First-principles data

Compound; Symmetry; Method; Reflectance (λ = 450 nm) [%]; Reflectance (λ = 550 nm) [%]; Reflectance (λ = 633 nm) [%]; Reflectance (λ = 650 nm) [%]
AgAl; P2₁/m, #11; r2SCAN; 71; 67; 65; 65
AgGa₂Se₄; P4̄2m, #111; r²SCAN+rVV10; 19; 15; 14; 14
LaMgPtAl; Amm2, #38; r2SCAN; 55; 56; 56; 56
ScTiFeCo; F4̄3m, #216; r2SCAN; 55; 52; 51; 52
Nb4AuC2O; P-6m2; r2SCAN; 49; 56; 59; 60
MgZrNiRh; F4̄3m, #216; r2SCAN; 45; 43; 43; 41
YSc3Zn8; P3m1; r2SCAN; 43; 55; 58; 59
Sc₂InSe₄; Cmcm, #63; r2SCAN; 39; 34; 32; 31